Simulation summary

## ordered Hf₀.₅Zr₀.₅O₂ (space group Pc), Fe on the Hf site (FeHf), polar orthorhombic phase, Hf and Zr in alternate (001) planes, charge +1, spin 5/2, about C1 symmetry, nucleus: Hf with 7 O at 2.02 to 2.29 Å, 4.07 Å from the atom with the most spin
PBEsol on HSE06 geometries results
remark: hardly checked against measurements for such a metal; a lower, rearranged state exists; not a gapped ground state in this method; the isotropic part lacks core polarization
isotropic ¹⁷⁷Hf hyperfine coupling a: -2.12 MHz
axial ¹⁷⁷Hf hyperfine coupling b (A∥ = a + 2b): -0.02 MHz

## monoclinic hafnium oxide, N on the O site neighboring Y on the Hf site (NO–YHf), charge +3, spin 1/2, on the O site with 3 Hf at a mean 2.08 Å, about C1 symmetry, nucleus: Hf with 7 O at 2.03 to 2.31 Å, 3.08 Å from the atom with the most spin
HSE06 results
remark: the isotropic part lacks core polarization
isotropic ¹⁷⁷Hf hyperfine coupling a: 21.2 MHz
axial ¹⁷⁷Hf hyperfine coupling b (A∥ = a + 2b): 1.95 MHz